Calculations on AlSbO4 (aluminum antimonate) (P-421m, tetragonal) with r2SCAN yield a calculated bandgap energy of 2.5 eV. Calculations on Ba2AsO (I4/m, tetragonal) with evGW0 yield a calculated bandgap energy of 1.7 eV. With r2SCAN, we obtain for Na3Tl(PO4)2 (C2/m) a calculated bandgap energy of 2.5 eV. With r2SCAN+rVV10, we obtain for ordered RbI0.8Br0.2 (Amm2, orthorhombic) a calculated bandgap energy of 4.1 eV. With HSE06, we obtain for Cs2PdSbP (P21/m, monoclinic) a calculated bandgap energy of 1.4 eV. Calculations on NiRh3Al3 (R-3) with r2SCAN yield a calculated bandgap energy of 0.0 eV. With r2SCAN, we obtain for NaB3CN2 (Cmcm, orthorhombic) a calculated bandgap energy of 1.3 eV. Calculations on ScOCl (scandium oxychloride) (R-3m, rhombohedral) with r2SCAN+rVV10 yield a calculated bandgap energy of 4.0 eV. With PBE, we obtain for Rh2Te (I4/mmm, tetragonal) a calculated bandgap energy of 0.0 eV. When Rh2Te (phase not stated) is measured, the band gap is 0 eV (a metal, no gap). Calculations on RbNa2VO4 (I-42m, tetragonal) with HSE06 yield a calculated bandgap energy of 5.5 eV. With HSE06, we obtain for Ba3As6P8 (C2/m, monoclinic) a calculated bandgap energy of 1.7 eV. With HSE06, we obtain for wurtzite-stannite Cu2CdSiSe4 a calculated bandgap energy of 1.6 eV. With an optimally tuned hybrid, we obtain for LiCaN (Pnma, orthorhombic) a calculated bandgap energy of 2.6 eV. With r2SCAN, we obtain for CsBaFe4As4 (Cmmm) a calculated bandgap energy of 0.0 eV. In experiments on CsBaFe4As4 (phase not stated), the band gap is 0 eV (a metal, no gap). Calculations on Cs2KInBr6 (Fm-3m, cubic) with HSE06 yield a calculated bandgap energy of 3.8 eV. Calculations on SrAgAs (P-6m2, hexagonal) with HSE06 yield a calculated bandgap energy of 0.0 eV. Calculations on AcCoH6 (R-3m) with r2SCAN yield a calculated bandgap energy of 2.2 eV. With HSE06, we obtain for K3NbTe2S2 (Fmm2, orthorhombic) a calculated bandgap energy of 2.0 eV. Calculations on KAgTe (P4/nmm, tetragonal) with DD-r2SCANH with spin-orbit coupling yield a calculated bandgap energy of 1.9 eV. Calculations on K3Nb3O6(BO3)2 (P31m) with HSE06 yield a calculated bandgap energy of 4.2 eV. Calculations on Ba3Er4O9 (R32, rhombohedral) with PBE (remark: 4f levels left out) yield a calculated bandgap energy of 3.4 eV. With HSE06, we obtain for Rb2Pb2S3 (C2/c, monoclinic) a calculated bandgap energy of 2.3 eV. Calculations on NaTl2GaF6 (Fm-3m, cubic) with HSE06 yield a calculated bandgap energy of 5.7 eV. Calculations on I6BrCl (P1) with HSE06 yield a calculated bandgap energy of 1.9 eV.